Simulation summary

## Pt2S3Se [Cm], nanosheet, 2 layers
r²SCAN+D3(BJ) results
cleavage energy: 0.47 J/m2